Calculated properties

compound & space group & system & functional & remark & result \\
\hline
tetragonal Cs$_2$LiCdF$_6$ & I4/mmm, no. 139 & - & HSE06 hybrid DFT & doubtful: it relaxed to a cell whose proportions differ from the given one's by over 8%; without LO-TO splitting & maximum zone-center phonon frequency (no LO-TO splitting) 513 cm-1 \\
tetragonal LaNb$_2$Ru$_3$ & P4/mmm, no. 123 & - & BEEF-vdW & - & V/N 18.3 Å³ per atom \\
Sn2GeSTe2 & P3m1 & - & r2SCAN meta-GGA & - & heat of formation -0.21 eV per atom \\
SrPdH4 & Immm & - & r2SCAN+rVV10 & - & conduction-band effective mass 0.47 m_e \\
trigonal Ga$_2$PAs & P3m1, no. 156 & - & r2SCAN meta-GGA & - & frequency of the lowest Γ-point optical mode (negative values denote imaginary frequencies) 43.28 cm-1 \\
tetragonal Sr$_4$BiTe$_2$Br & I4/mmm, no. 139 & - & PBEsol+D3 & - & arithmetic mean of the Voigt and Reuss shear moduli 19.97 GPa; E$_{VRH}$ 50.04 GPa; single-crystal elastic constant C11 90.51 GPa; single-crystal elastic constant C12 7.82 GPa; single-crystal elastic constant C13 8.17 GPa \\
hexagonal LuAuGe & P6$_3$mc, no. 186 & +1% [1-100] uniaxial strain & PET-OMAD-S (machine-learned potential) & - & strain-induced change in total energy 0.605 meV atom⁻¹; longitudinal stress in uniaxial tension (+) or compression (−) 0.984 GPa \\
palladium (Pd) & - & +1.6% [111] uniaxial strain & BLYP & - & basal-plane ρλ 4.585 10⁻¹⁶ Ω m²; ρ$_0$ × λ (∥ c) 5.531 10⁻¹⁶ Ω m²; strain-induced change in total energy 1.399 meV atom⁻¹; longitudinal stress in uniaxial tension (+) or compression (−) 1.740 GPa \\